First-principles data

Within r2SCAN, Y2Al3Si2 (C2/m) is found to have a single-crystal elastic constant C46 of 1.4 GPa.
Within r2SCAN, SrMgAl4 (P6/mmm) is found to have a D(EF) of 0.48 per eV per atom.
Ca2CoSn8 (P4/mmm) was studied in r2SCAN, where its bulk modulus equals 52.0 GPa.
La2MgIr2 (C2/c) was studied in r2SCAN, where its interband contribution to ε2 at 0.5 eV equals 61, its interband contribution to ε2 at 0.75 eV equals 36, its interband contribution to ε2 at 1 eV equals 27, its interband contribution to ε2 at 1.25 eV equals 25, its interband contribution to ε2 at 1.5 eV equals 25 and its interband contribution to ε2 at 2 eV equals 19.